Within ωB97M-V/SMD//B3LYP-D4, the third transition state in the aqueous cleavage of the Si-N bond of SiH(NH2)2-NHSiH3 (a cluster model of hydrogen-rich nitride or polysilazane) by F⁻ (3 further explicit waters, etchant at 1 mol/L, associative path; at this point: Si-N breaks) is found to have a bond order (Wiberg) of the Si–N linkage to the departing fragment of 0.07, an intrinsic atomic orbital partial charge on the central silicon atom of 1.62 e and an IAO atomic charge on the departing N atom of -1.02 e.
the third transition state in the aqueous cleavage of the Si-N bond of Si(NH2)2-NH in the ring Si(NH2)2NH(SiH2NH) (a cluster model of silicon nitride) by HF (3 further explicit waters, etchant at 1 mol/L, associative path; at this point: Si-N breaks and H transfer) was studied in ωB97M-V/SMD//B3LYP-D4, where its bond order (Wiberg) of the Si–N linkage to the departing fragment equals 0.33, its intrinsic atomic orbital partial charge on the central silicon atom equals 1.80 e and its IAO atomic charge on the departing N atom equals -0.99 e.